Simulation summary

Task: estimate the HSE12s result for Ta5Co(1 0 0) surface in C2/m (4.8 Å thick) (remark: doubtful).
Answer: workfunction 3.78 eV

Q: What does rev-vdW-DF2 give for Nb2In5(1 0 0) surface in P4/mbm (10.0 Å thick)?
A: The workfunction is 4.40 eV.

Q: What does HSE06 give for Ti3SiO(1 1 0) surface in Cmcm (9.0 Å thick)?
A: The workfunction is 3.58 eV.

Q: What does HSE06 give for the (10-10) surface of AuIn in P63/mmc (7.4 Å film) (remark: doubtful)?
A: The workfunction is 3.88 eV.

Q: What does rev-vdW-DF2 give for the point defect Pb(In) (6-fold site) in a sheet of In3Se4 (on 1 of 12 sublattice sites)?
A: The workfunction is 5.27 eV.

Task: estimate the PBEsol result for a free-standing 2D crystal of Hf2VS4Te2.
Answer: workfunction 5.28 eV

Task: estimate the r2SCAN result for the (001) surface of CaMgIn in Pnma (4.4 Å film).
Answer: workfunction 3.05 eV

Task: estimate the HSE06 result for the (10-10) surface of LaPd2Ga in P63/mmc (11.4 Å film).
Answer: workfunction 3.33 eV

Q: What does BEEF-vdW give for Ca2Rh6B(1 1 1) surface in Fm-3m (18.7 Å thick)?
A: The workfunction is 4.15 eV.

Task: estimate the PBEsol result for KNaSmTaO5(1 0 0) surface in P4/nmm (11.3 Å thick) (remark: doubtful: the cells may differ in a second way, such as a distortion that only some of them made, so their differences needn't come from the stated change).
Answer: workfunction 2.82 eV

Q: What does r2SCAN give for a (001) slab of Ti2NbGe6 (~14 Å thick ({0001} of the parent hexagonal lattice), outermost Ti replaced by Hf)?
A: The workfunction is 3.73 eV.

Task: estimate the r2SCAN result for a (10-11) slab of MgAg3Ga3 (thickness t ≈ 13 Å (ordered-cell indices), Li substitution at the outermost Ag sites).
Answer: workfunction 3.55 eV